Fe2Zr3Si4 in #12, (010) slab, 5.8 Å film / PBEsol / magnetic moment 0.3 Bohr magnetons per atom
Fe3As in Pm-3m / HSE06 / magnetic moment 2.2 Bohr magnetons per atom
MnPdNi4 in #2 / r²SCAN / magnetic moment 1.2 Bohr magnetons per atom
Co3Ni in Pm-3m, (111) surface, 10.0 Å film / HSE06 (remark: doubtful: the cells may be in different spin or electronic states, so their differences needn't come from the stated change) / magnetic moment 1.6 Bohr magnetons per atom
Cs4IrSO3 in Cm / HSE06 / magnetic moment 0.1 Bohr magnetons per atom
Hf5MoFe4 in #123, (110) slab, 8.8 Å film / PBEsol / magnetic moment 0.2 Bohr magnetons per atom
Tl2MnSnTe4 in #121, (100) slab, 12.6 Å film / HISS (remark: not the ground state) / magnetic moment 0.6 Bohr magnetons per atom
SmSF in #129 / rMS-RPBEl / magnetic moment 1.7 Bohr magnetons per atom
CoNi in R-3m, (0001) surface, 8.0 Å film / vdW-DF-C09 / magnetic moment 1.2 Bohr magnetons per atom
GdCoSi3 in #107 / BEEF-vdW / magnetic moment 1.4 Bohr magnetons per atom
MnAlB in C2/m, (010) surface, 4.4 Å film / PBEsol / magnetic moment 0.5 Bohr magnetons per atom
CrPd3Au in #15 / HSE06 (remark: not the ground state) / magnetic moment 0.8 Bohr magnetons per atom
PtCu2, (001) film, about 11 Å thick, with Fe for the outermost Cu / HSEsol / magnetic moment 0.7 Bohr magnetons per atom
YTiGe in I4/mmm, (100) surface, 6.0 Å film / PBEsol / magnetic moment 0.3 Bohr magnetons per atom
Cr2Pd3Pt5 in Pm / HSE06 (remark: not the ground state; doubtful: the cell isn't fully relaxed) / magnetic moment 0.6 Bohr magnetons per atom
VCrRuGa in F-43m, (110) surface, 6.3 Å film / SCAN+rVV10 (remark: doubtful) / magnetic moment 0.6 Bohr magnetons per atom
iron in #225, (001) slab, 10.2 Å film / vdW-DF-C09 (remark: doubtful) / magnetic moment 1.8 Bohr magnetons per atom
BaVNiP2 in I-4m2, (100) surface, 7.7 Å film / r²SCAN / magnetic moment 0.3 Bohr magnetons per atom
Fe2Rh2Pt5 in Fmmm / PBEsol / magnetic moment 0.9 Bohr magnetons per atom
Y2FeCo3 in P63/mmc, (10-10) surface, 13.2 Å film / optPBE-vdW / magnetic moment 0.8 Bohr magnetons per atom
Heusler MnFe2Al in Fm-3m, (110) surface, 4.0 Å film / vdW-DF-cx (remark: not the ground state) / magnetic moment 0.7 Bohr magnetons per atom
TiV2NbO8 in #6 / r²SCAN / magnetic moment 0.2 Bohr magnetons per atom
Fe2PdPt5 in I4/mmm / r²SCAN (remark: not the ground state) / magnetic moment 1.2 Bohr magnetons per atom
RbSmSe2 in #166, (11-20) slab, 4.3 Å film / HSE06 / magnetic moment 1.2 Bohr magnetons per atom
RhCoZnAl in F-43m, (110) surface, 6.2 Å film / r²SCAN / magnetic moment 0.4 Bohr magnetons per atom
full-Heusler CrCo2Ge / LDA+SOC / magnetic moment 1.0 Bohr magnetons per atom
CuCrO4 in Cmcm / r²SCAN / magnetic moment 0.2 Bohr magnetons per atom
RhPtNi2 in #119, (100) slab, 3.6 Å film / TASK / magnetic moment 0.9 Bohr magnetons per atom
Pu2SOF2 in #115 / BEEF-vdW / magnetic moment 1.7 Bohr magnetons per atom
Ti4NbGa3 in #140, (101) slab, 9.0 Å film / r²SCAN / magnetic moment 0.4 Bohr magnetons per atom
CsScMnBr6 in #149, (11-20) slab, 3.4 Å film / HSE06 / magnetic moment 0.6 Bohr magnetons per atom
Cr2CO in #63 / HSE06 / magnetic moment 1.3 Bohr magnetons per atom